Simulation summary

VNiB (Pnma) by r²SCAN => magnetization M 0.00 μ_B/atom
BaCl2 (P63/mmc) by r2SCAN+rVV10 => magnetization M 0.00 μ_B/atom
InAl3Bi4 (P-43m) by r2SCAN+rVV10 => magnetization M 0.00 μ_B/atom
MoGa2B (Pmmm) by r²SCAN => magnetization M 0.00 μ_B/atom
PNTe (P-1) by r2SCAN+rVV10 => magnetization M 0.00 μ_B/atom
BiPd2ZrS6 (Pm) by r2SCAN+rVV10 => magnetization M 0.00 μ_B/atom
LiMnCuGa (F-43m) by r²SCAN => magnetization M 1.00 μ_B/atom
BaMnO2 (I-42d) by r²SCAN => magnetization M 0.00 μ_B/atom
Bi2PoTeS (P21/m) by r2SCAN+D4 => magnetization M 0.00 μ_B/atom
Ti3CSb (Cmcm) by r2SCAN+rVV10 => magnetization M 0.00 μ_B/atom
MnFe2 (Cmcm) by r²SCAN (remark: the magnetic order is undecided) => magnetization M 3.12 μ_B/atom
Sr3RuSb3 (P-6m2) by r²SCAN => magnetization M 0.00 μ_B/atom